{"compound": "gas-phase reaction Ir(triaz)3 → Ir(triaz)2 + triaz", "system": "triaz: 1,3-diisopropyltriazenido", "method": "a collision-limit estimate on PBE0-D3(BJ)", "remark": "not checked against measurements", "upper-limit estimate of log10(k∞ / s⁻¹) at T = 200 °C": -8.6, "upper-limit estimate of log10(k∞ / s⁻¹) at T = 300 °C": -3.1, "upper-limit estimate of log10(k∞ / s⁻¹) at T = 400 °C": 0.7}
{"compound": "cubic lithium", "space_group": "Fm-3m, no. 225", "method": "TASK", "remark": "not checked against measurements", "Sharvin conductance per unit area through the (001) plane [×10¹⁵ S/m²]": 0.752, "Sharvin conductance per unit area through the (110) plane [×10¹⁵ S/m²]": 0.795, "Sharvin conductance per unit area through the (111) plane [×10¹⁵ S/m²]": 0.780, "⟨G/A⟩ in the ballistic limit, averaged over all plane normals [×10¹⁵ S/m²]": 0.778}